Computed values

| compound | symmetry | functional | density of electronic states at εF [per eV per atom] |
|---|---|---|---|
| CaIr₃P₂ | C2/m | r²SCAN | 0.30 |
| YCu₃Ga₂ | Cmmm | r²SCAN | 0.34 |